DFT (r2SCAN) gives LuIn$_{2}$ (space group #65) a D$_{calc}$ of 9.31 g/cm³, a ΔE vs. competing phases of -13 meV/atom, a cohesive energy (E$_{coh}$) of 3.52 eV/atom and a D(E$_{F}$) of 0.40 per eV per atom.

DFT (r2SCAN) predicts that Sr$_{2}$LaPt (space group #129) has a D$_{calc}$ of 5.09 g/cm³, a ΔE vs. competing phases of 10 meV/atom, a cohesive energy (E$_{coh}$) of 3.94 eV/atom and a D(E$_{F}$) of 0.69 per eV per atom.

r²SCAN+rVV10 predicts that NaAlTe$_{2}$ (space group #140) has a D$_{calc}$ of 4.42 g/cm³, a ΔE vs. competing phases of -5 meV/atom and a cohesive energy (E$_{coh}$) of 3.28 eV/atom.

DFT (r2SCAN) predicts that Y$_{2}$Ni$_{3}$In$_{5}$ (space group #36) has a D$_{calc}$ of 7.81 g/cm³, a ΔE vs. competing phases of 36 meV/atom, a cohesive energy (E$_{coh}$) of 3.85 eV/atom and a D(E$_{F}$) of 0.52 per eV per atom.

r²SCANh predicts that Sr$_{24}$W$_{7}$PO$_{48}$ (space group #2) has a D$_{calc}$ of 6.22 g/cm³.

DFT (r2SCAN) predicts that Be31FeO32 (space group Fmm2) has a D$_{calc}$ of 3.03 g/cm³, a ΔE vs. competing phases of 45 meV/atom and a cohesive energy (E$_{coh}$) of 6.22 eV/atom.

DFT (r2SCAN) predicts that CdSc$_{2}$O$_{4}$ (space group #227) has a D$_{calc}$ of 4.86 g/cm³, a ΔE vs. competing phases of 1 meV/atom and a cohesive energy (E$_{coh}$) of 6.03 eV/atom.

r²SCAN+U predicts that Cd$_{2}$CoTeO$_{6}$ (space group #14) has a D$_{calc}$ of 7.27 g/cm³ and a ΔE vs. competing phases of 6 meV/atom.

DFT (r2SCAN) gives Y$_{2}$CdGe$_{2}$ (space group #127) a D$_{calc}$ of 6.47 g/cm³, a ΔE vs. competing phases of -37 meV/atom, a cohesive energy (E$_{coh}$) of 4.23 eV/atom and a D(E$_{F}$) of 0.29 per eV per atom.

DFT (r2SCAN) predicts that AgHg$_{2}$AlTe$_{4}$ (space group #121) has a D$_{calc}$ of 6.59 g/cm³, a ΔE vs. competing phases of 2 meV/atom and a cohesive energy (E$_{coh}$) of 2.37 eV/atom.

DFT (r2SCAN) gives K$_{2}$NaFeO$_{3}$ (space group #64) a D$_{calc}$ of 2.95 g/cm³, a ΔE vs. competing phases of 106 meV/atom and a cohesive energy (E$_{coh}$) of 3.84 eV/atom.

DFT (r2SCAN) predicts that Y6MoO12 (space group R-3) (no spin) has a D$_{calc}$ of 5.33 g/cm³ and a cohesive energy (E$_{coh}$) of 6.95 eV/atom.